Simulation summary

transition-state theory on ωB97M-V//r2SCAN+rVV10 gives the reaction N-H* + Hf(OtBu)4 → N-Hf(OtBu)3* + tBuOH (Hf(OtBu)4 = tetrakis(tert-butoxo)hafnium) at a full inhibitor layer of butanal (bound by butanal → C4H8O*; 0.9 per nm²) on amorphous Si3N4 with 4.3 NH2 and 4.3 NH per nm² (1.16 nm² cell, gas at 10 Pa) (remark: not checked against measurements; an unconfirmed saddle; crowded by its periodic images; its edge-sharing tetrahedra may be unusually reactive; one patch of a glass that a learned potential made; the separated products may be too high; the slab has a lower form; with estimated vibrations) a log₁₀ of the net reaction rate per surface site (s⁻¹) at 150 °C, side reactions ignored of 3.5, a log₁₀ of the net reaction rate per surface site (s⁻¹) at 250 °C, side reactions ignored of 2.7 and a log₁₀ of the net reaction rate per surface site (s⁻¹) at 350 °C, side reactions ignored of 1.2.
transition-state theory on rev-vdW-DF2//r2SCAN+rVV10 predicts that the reaction HfCl4 → HfCl3* + Cl* on clean Rh(111) (0.99 nm² cell, gas at 10 Pa) (remark: this method missed its lab check on sticking probabilities; its electronic state is in doubt; r2SCAN+rVV10's magnetism here may be an artefact; the product can fall back, so it assumes a further step that takes 1 s) has a log₁₀ of the net reaction rate per surface site (s⁻¹) at 150 °C, side reactions ignored of -0.5, a log₁₀ of the net reaction rate per surface site (s⁻¹) at 250 °C, side reactions ignored of -0.3, a log₁₀ of the net reaction rate per surface site (s⁻¹) at 350 °C, side reactions ignored of -0.2 and a log₁₀ of the net reaction rate per surface site (s⁻¹) at 450 °C, side reactions ignored of -0.1.